## CoIn (Pm-3m)
LDA results
net magnetic moment: 0.2 μB per atom

## Cu₄SiGeS₆ (P1)
DD-PBE0 results
calculated smallest direct gap: 1.118 eV